amorphous HfO2 with 6.7 OH per nm², reaction O-H* + Hf(MeCp)2Me2 → O-Hf(MeCp)2Me* + CH4 (Hf(MeCp)2Me2 = dimethylbis(methylcyclopentadienyl)hafnium) at a full inhibitor layer of acetylacetone (enol) (bound by Hacac + OH* → C5H7O2* + H2O; 3.3 per nm²), 1.19 nm² cell / r2SCAN+rVV10 (remark: not checked against measurements; from a constrained structure, not a true saddle; one patch of a glass that a learned potential made) / transition-state energy (relative to the separated reactants) 2.95 eV / activation barrier (from the adsorbed state) 3.65 eV / shift of the transition-state energy by the inhibitor (inhibited less uninhibited surface, each at its best site) 3.46 eV